We ran r2SCAN on the 19 O atoms (those within 4 Å of the defect) at an O vacancy with one H 2.7 Å away (charge -1; as H on metal; the missing O was bonded to 1 In and 2 Zn; the metals nearest to the vacant site are Zn at 1.2 Å, Zn at 1.8 Å, In at 2.3 Å, Ga at 2.9 Å and Ga at 2.9 Å) in amorphous form of InGaZnO4 (remark: not checked against measurements; a learned potential made the glass; metals trap two of the electrons, and in HSE06 such forms are almost never as stable as charge +1; without the cell's charged background, about 0.2 eV higher per unit of positive charge) and found that its initial-state ⟨EB(defect) − EB(no defect)⟩ for the O 1s level of the same atoms is -0.07 eV.
When the 13 non-hydroxyl O atoms (those within 4 Å of the defect) at interstitial H (charge +1; as a hydroxyl; nearest metals Ga at 2.4 Å, Ga at 2.5 Å, Ga at 2.5 Å, Ga at 2.6 Å and In at 3.2 Å) in amorphous InGaO_x (In/Ga = 1/1) is calculated with r2SCAN (remark: not checked against measurements; a learned potential made the glass; without the cell's charged background, about 0.2 eV higher per unit of positive charge), the initial-state ⟨EB(defect) − EB(no defect)⟩ for the O 1s level of the same atoms is 0.13 eV.
When the 8 non-hydroxyl O atoms (those within 4 Å of the defect) at interstitial H (charge -1; as a hydroxyl; nearest metals Zn at 2.5 Å, Zn at 2.7 Å, In at 2.7 Å, In at 3.0 Å and In at 3.0 Å) in amorphous InZnO_x (In/Zn = 2/1) is calculated with r2SCAN (remark: not checked against measurements; a learned potential made the glass; the structure isn't a minimum in HSE06; it may ionize in a larger cell; metals trap two of the electrons, and in HSE06 such forms are almost never as stable as charge +1; includes a lasting rearrangement of the glass; without the cell's charged background, about 0.2 eV higher per unit of positive charge), the initial-state ⟨EB(defect) − EB(no defect)⟩ for the O 1s level of the same atoms is 0.17 eV.
We ran r2SCAN on the 12 non-hydroxyl O atoms (those within 4 Å of the defect) at interstitial H (charge +1; as a hydroxyl; nearest metals Ga at 2.5 Å, In at 2.6 Å, Ga at 2.6 Å, In at 2.6 Å and Ga at 2.7 Å) in amorphous In-Ga oxide (In:Ga = 1:5) (remark: not checked against measurements; a learned potential made the glass; without the cell's charged background, about 0.2 eV higher per unit of positive charge) and found that its initial-state ⟨EB(defect) − EB(no defect)⟩ for the O 1s level of the same atoms is 0.12 eV.
We ran r2SCAN on the 13 O atoms (those within 4 Å of the defect) at an O vacancy (charge 0; the missing O was bonded to 2 In and 2 Zn; nearest metals In at 1.7 Å, Zn at 2.1 Å, Zn at 2.4 Å, In at 2.6 Å and Zn at 3.2 Å) in amorphous In-Zn oxide (In:Zn = 1:2) (remark: not checked against measurements; a learned potential made the glass; it may ionize in a larger cell) and found that its initial-state ⟨EB(defect) − EB(no defect)⟩ for the O 1s level of the same atoms is 0.06 eV.
We ran r2SCAN on the 13 O atoms (those within 4 Å of the defect) at an O vacancy (charge 0; the missing O was bonded to 1 Ga and 2 Zn; nearest metals Zn at 1.6 Å, Ga at 1.6 Å, Zn at 2.1 Å, Zn at 3.3 Å and Ga at 3.3 Å) in amorphous In-Ga-Zn oxide (In:Ga:Zn = 1:1:2) (remark: not checked against measurements; a learned potential made the glass; includes a lasting rearrangement of the glass) and found that its initial-state ⟨EB(defect) − EB(no defect)⟩ for the O 1s level of the same atoms is -0.04 eV.
We ran r2SCAN on the 12 O atoms (those within 4 Å of the defect) at an O vacancy (charge 0; the missing O was bonded to 3 Ga; nearest metals Ga at 1.6 Å, Ga at 1.6 Å, Ga at 2.7 Å, Ga at 3.1 Å and Ga at 3.6 Å) in amorphous form of Ga2O3 (remark: not checked against measurements; a learned potential made the glass) and found that its initial-state ⟨EB(defect) − EB(no defect)⟩ for the O 1s level of the same atoms is -0.14 eV.
When the 13 O atoms (those within 4 Å of the defect) at interstitial H (charge -1; as H on metal; nearest metals In at 2.1 Å, In at 2.2 Å, In at 2.4 Å, In at 2.5 Å and In at 3.2 Å) in amorphous form of In2O3 is calculated with r2SCAN (remark: not checked against measurements; a learned potential made the glass; usually not the lowest form at this charge; includes a lasting rearrangement of the glass; without the cell's charged background, about 0.2 eV higher per unit of positive charge), the initial-state ⟨EB(defect) − EB(no defect)⟩ for the O 1s level of the same atoms is -0.08 eV.
When the 14 O atoms (those within 4 Å of the defect) at an O vacancy holding one H (charge +1; as H on metal; the missing O was bonded to 1 In, 2 Ga and 1 Zn; nearest metals Ga at 2.0 Å, Zn at 2.1 Å, In at 2.3 Å, Ga at 2.4 Å and Ga at 3.4 Å) in a-InGaZnO (In:Ga:Zn = 2:3:1) is calculated with r2SCAN (remark: not checked against measurements; a learned potential made the glass; includes a lasting rearrangement of the glass; without the cell's charged background, about 0.2 eV higher per unit of positive charge), the initial-state ⟨EB(defect) − EB(no defect)⟩ for the O 1s level of the same atoms is 0.05 eV.
We ran r2SCAN on the 13 O atoms (those within 4 Å of the defect) at an O vacancy holding one H (charge -1; as H on metal; the missing O was bonded to 1 In and 2 Ga; nearest metals In at 1.7 Å, Ga at 1.9 Å, Ga at 1.9 Å, Ga at 3.2 Å and Ga at 3.6 Å) in a-InGaZnO (In:Ga:Zn = 1:4:1) (remark: not checked against measurements; a learned potential made the glass; metals trap two of the electrons, and in HSE06 such forms are almost never as stable as charge +1; without the cell's charged background, about 0.2 eV higher per unit of positive charge) and found that its initial-state ⟨EB(defect) − EB(no defect)⟩ for the O 1s level of the same atoms is -0.09 eV.
When the 13 non-hydroxyl O atoms (those within 4 Å of the defect) at interstitial H (charge +1; as a hydroxyl; nearest metals Ga at 2.5 Å, In at 2.5 Å, In at 2.6 Å, In at 2.6 Å and In at 3.1 Å) in amorphous InGaO_x (In/Ga = 3/1) is calculated with r2SCAN (remark: not checked against measurements; a learned potential made the glass; without the cell's charged background, about 0.2 eV higher per unit of positive charge), the initial-state ⟨EB(defect) − EB(no defect)⟩ for the O 1s level of the same atoms is 0.00 eV.
We ran r2SCAN on the 12 non-hydroxyl O atoms (those within 4 Å of the defect) at interstitial H (charge -1; as a hydroxyl; nearest metals Zn at 2.2 Å, Zn at 2.4 Å, Zn at 2.5 Å, Zn at 2.5 Å and Zn at 2.6 Å) in amorphous In-Zn oxide (In:Zn = 1:3) (remark: not checked against measurements; a learned potential made the glass; it may ionize in a larger cell; metals trap two of the electrons, and in HSE06 such forms are almost never as stable as charge +1; without the cell's charged background, about 0.2 eV higher per unit of positive charge) and found that its initial-state ⟨EB(defect) − EB(no defect)⟩ for the O 1s level of the same atoms is -0.20 eV.
When the 13 O atoms (those within 4 Å of the defect) at an O vacancy (charge +2; the missing O was bonded to 2 In and 2 Zn; nearest metals Zn at 2.1 Å, In at 2.3 Å, In at 2.3 Å, Zn at 2.4 Å and Zn at 3.5 Å) in a-InGaZnO (In:Ga:Zn = 2:1:3) is calculated with r2SCAN (remark: not checked against measurements; a learned potential made the glass; without the cell's charged background, about 0.2 eV higher per unit of positive charge), the initial-state ⟨EB(defect) − EB(no defect)⟩ for the O 1s level of the same atoms is 0.22 eV.
We ran r2SCAN on the 11 O atoms (those within 4 Å of the defect) at interstitial H (charge -1; as H on metal; nearest metals Zn at 1.7 Å, In at 1.9 Å, Zn at 2.2 Å, Zn at 3.3 Å and Zn at 3.3 Å) in a-InGaZnO (In:Ga:Zn = 5:1:6) (remark: not checked against measurements; a learned potential made the glass; usually not the lowest form at this charge; without the cell's charged background, about 0.2 eV higher per unit of positive charge) and found that its initial-state ⟨EB(defect) − EB(no defect)⟩ for the O 1s level of the same atoms is -0.37 eV.
We ran r2SCAN on the 11 O atoms (those within 4 Å of the defect) at an O vacancy (charge +2; the missing O was bonded to 1 Ga and 3 Zn; nearest metals Zn at 2.4 Å, Zn at 2.5 Å, Zn at 2.6 Å, Ga at 2.7 Å and In at 3.1 Å) in a-InGaZnO (In:Ga:Zn = 3:2:1) (remark: not checked against measurements; a learned potential made the glass; without the cell's charged background, about 0.2 eV higher per unit of positive charge) and found that its initial-state ⟨EB(defect) − EB(no defect)⟩ for the O 1s level of the same atoms is 0.15 eV.
We ran r2SCAN on the 13 O atoms (those within 4 Å of the defect) at an O vacancy (charge +2; the missing O was bonded to 1 In and 2 Ga; nearest metals Ga at 2.0 Å, Ga at 2.1 Å, In at 2.2 Å, Ga at 3.3 Å and Ga at 3.5 Å) in amorphous In-Ga oxide (In:Ga = 1:2) (remark: not checked against measurements; a learned potential made the glass; without the cell's charged background, about 0.2 eV higher per unit of positive charge) and found that its initial-state ⟨EB(defect) − EB(no defect)⟩ for the O 1s level of the same atoms is 0.47 eV.
When the 9 non-hydroxyl O atoms (those within 4 Å of the defect) at interstitial H (charge -1; as a hydroxyl; nearest metals In at 2.5 Å, Ga at 2.6 Å, In at 2.6 Å, In at 2.7 Å and In at 3.3 Å) in amorphous In-Ga oxide (In:Ga = 2:1) is calculated with r2SCAN (remark: not checked against measurements; a learned potential made the glass; metals trap two of the electrons, and in HSE06 such forms are almost never as stable as charge +1; without the cell's charged background, about 0.2 eV higher per unit of positive charge), the initial-state ⟨EB(defect) − EB(no defect)⟩ for the O 1s level of the same atoms is -0.18 eV.
When the 10 O atoms (those within 4 Å of the defect) at interstitial H (charge -1; as H on metal; nearest metals Zn at 1.7 Å, Ga at 1.8 Å, Zn at 2.2 Å, Zn at 3.0 Å and Zn at 3.1 Å) in amorphous GaZnO_x (Ga/Zn = 1/5) is calculated with r2SCAN (remark: not checked against measurements; a learned potential made the glass; usually not the lowest form at this charge; without the cell's charged background, about 0.2 eV higher per unit of positive charge), the initial-state ⟨EB(defect) − EB(no defect)⟩ for the O 1s level of the same atoms is -0.17 eV.
When the 98 O atoms in a-InGaZnO (In:Ga:Zn = 3:1:1) (undefected host, quenched structure no. 7) is calculated with r2SCAN (remark: not checked against measurements; a learned potential made the glass), the average initial-state chemical shift in O 1s binding energy for the 11 sites that are 4-fold coordinated by indium, referenced to the mean over all oxygen sites is 0.17 eV, the O 1s XPS binding energy shift from the all-O average (initial-state approximation, mean of the 3 sites bonded to 1 In and 2 Ga) is -0.16 eV, the mean O 1s core-level binding-energy shift for the 6 sites with 1 In, 1 Ga and 1 Zn nearest neighbors (initial state, relative to the mean of all O sites) is -0.22 eV and the mean O 1s core-level binding-energy shift for the 3 sites with 1 In, 1 Ga and 2 Zn nearest neighbors (initial state, relative to the mean of all O sites) is 0.15 eV.
When the 16 O atoms (those within 4 Å of the defect) at an O vacancy with one H 2.7 Å away (charge -1; as H on metal; the missing O was bonded to 3 In; the metals nearest to the vacant site are Ga at 1.6 Å, In at 2.1 Å, In at 2.1 Å, In at 2.2 Å and In at 3.9 Å) in a-InGaZnO (In:Ga:Zn = 10:1:1) is calculated with r2SCAN (remark: not checked against measurements; a learned potential made the glass; it may ionize in a larger cell; metals trap two of the electrons, and in HSE06 such forms are almost never as stable as charge +1; without the cell's charged background, about 0.2 eV higher per unit of positive charge), the initial-state ⟨EB(defect) − EB(no defect)⟩ for the O 1s level of the same atoms is 0.06 eV.
When the 12 non-hydroxyl O atoms (those within 4 Å of the defect) at interstitial H (charge +1; as a hydroxyl; nearest metals Zn at 2.5 Å, In at 2.6 Å, In at 2.7 Å, Zn at 2.9 Å and In at 3.1 Å) in amorphous In-Ga-Zn oxide (In:Ga:Zn = 2:1:2) is calculated with r2SCAN (remark: not checked against measurements; a learned potential made the glass; without the cell's charged background, about 0.2 eV higher per unit of positive charge), the initial-state ⟨EB(defect) − EB(no defect)⟩ for the O 1s level of the same atoms is 0.03 eV.
We ran PBEsol on HSE06 geometries on the model's 45 O atoms bonded to three Hf in the amorphous HfO2 in a stack of amorphous HfO2 on amorphous InGaZnO4 (remark: atoms' shifts narrowly missed their lab check; one small model of the interface) and found that its ⟨ΔEB⟩ of O 1s (initial state, zero at the mean line inside the amorphous HfO2) is 0.02 eV, its initial-state O 1s XPS shift (minimum, referenced to the average peak position inside the amorphous HfO2 film) is -0.54 eV and its maximum initial-state O 1s core-level shift relative to the mean line inside the amorphous HfO2 is 0.56 eV.
When the 15 O atoms (those within 4 Å of the defect) at an O vacancy holding two H (charge 0; as two H on metals; the missing O was bonded to 3 Ga; nearest metals Ga at 1.8 Å, Ga at 2.1 Å, Ga at 2.2 Å, Zn at 3.4 Å and Ga at 3.5 Å) in amorphous GaZnO_x (Ga/Zn = 2/1) is calculated with r2SCAN (remark: not checked against measurements; a learned potential made the glass), the initial-state ⟨EB(defect) − EB(no defect)⟩ for the O 1s level of the same atoms is -0.01 eV.
We ran r2SCAN on the 11 O atoms (those within 4 Å of the defect) at interstitial H (charge -1; as H on metal; nearest metals In at 1.7 Å, In at 2.5 Å, In at 3.1 Å, In at 3.3 Å and In at 3.4 Å) in amorphous In-Zn oxide (In:Zn = 5:1) (remark: not checked against measurements; a learned potential made the glass; usually not the lowest form at this charge; includes a lasting rearrangement of the glass; without the cell's charged background, about 0.2 eV higher per unit of positive charge) and found that its initial-state ⟨EB(defect) − EB(no defect)⟩ for the O 1s level of the same atoms is -0.05 eV.
When the 11 O atoms (those within 4 Å of the defect) at interstitial H (charge -1; as H on metal; nearest metals Zn at 1.8 Å, In at 2.0 Å, Zn at 2.0 Å, Ga at 3.1 Å and Zn at 3.6 Å) in a-InGaZnO (In:Ga:Zn = 1:3:2) is calculated with r2SCAN (remark: not checked against measurements; a learned potential made the glass; usually not the lowest form at this charge; includes a lasting rearrangement of the glass; without the cell's charged background, about 0.2 eV higher per unit of positive charge), the initial-state ⟨EB(defect) − EB(no defect)⟩ for the O 1s level of the same atoms is 0.02 eV.
We ran r2SCAN on the 10 non-hydroxyl O atoms (those within 4 Å of the defect) at interstitial H (charge -1; as a hydroxyl; nearest metals Zn at 2.5 Å, Zn at 2.6 Å, Zn at 2.7 Å, In at 2.9 Å and Zn at 3.2 Å) in amorphous In-Zn oxide (In:Zn = 1:1) (remark: not checked against measurements; a learned potential made the glass; it may ionize in a larger cell; metals trap two of the electrons, and in HSE06 such forms are almost never as stable as charge +1; without the cell's charged background, about 0.2 eV higher per unit of positive charge) and found that its initial-state ⟨EB(defect) − EB(no defect)⟩ for the O 1s level of the same atoms is -0.05 eV.
We ran r2SCAN on the 10 O atoms (those within 4 Å of the defect) at an O vacancy (charge +2; the missing O was bonded to 2 Ga and 2 Zn; nearest metals Zn at 2.1 Å, Ga at 2.2 Å, Ga at 2.5 Å, Zn at 2.6 Å and Zn at 3.1 Å) in amorphous GaZnO_x (Ga/Zn = 1/2) (remark: not checked against measurements; a learned potential made the glass; includes a lasting rearrangement of the glass; without the cell's charged background, about 0.2 eV higher per unit of positive charge) and found that its initial-state ⟨EB(defect) − EB(no defect)⟩ for the O 1s level of the same atoms is 0.14 eV.
We ran PBEsol on HSE06 geometries on the model's 2 O atoms bonded to two Hf, one Ga and one In in the amorphous HfO2 in a stack of amorphous InGa3Zn2O8 with an amorphous HfO2 overlayer (remark: atoms' shifts narrowly missed their lab check; one small model of the interface) and found that its ⟨ΔEB⟩ of O 1s (initial state, zero at the mean line inside the amorphous HfO2) is 0.22 eV, its initial-state O 1s XPS shift (minimum, referenced to the average peak position inside the amorphous HfO2 film) is -0.10 eV and its maximum initial-state O 1s core-level shift relative to the mean line inside the amorphous HfO2 is 0.55 eV.
We ran r2SCAN on the 10 O atoms (those within 4 Å of the defect) at an O vacancy (charge +2; the missing O was bonded to 4 Zn; nearest metals Zn at 2.2 Å, Zn at 2.2 Å, Zn at 2.3 Å, Zn at 2.6 Å and In at 2.9 Å) in amorphous InZnO_x (In/Zn = 1/5) (remark: not checked against measurements; a learned potential made the glass; without the cell's charged background, about 0.2 eV higher per unit of positive charge) and found that its initial-state ⟨EB(defect) − EB(no defect)⟩ for the O 1s level of the same atoms is 0.05 eV.
We ran r2SCAN on the 12 O atoms (those within 4 Å of the defect) at interstitial H (charge -1; as H on metal; nearest metals Zn at 1.6 Å, Zn at 1.7 Å, Zn at 2.9 Å, Zn at 3.1 Å and Zn at 3.2 Å) in amorphous In-Ga-Zn oxide (In:Ga:Zn = 1:3:6) (remark: not checked against measurements; a learned potential made the glass; usually not the lowest form at this charge; includes a lasting rearrangement of the glass; without the cell's charged background, about 0.2 eV higher per unit of positive charge) and found that its initial-state ⟨EB(defect) − EB(no defect)⟩ for the O 1s level of the same atoms is -0.01 eV.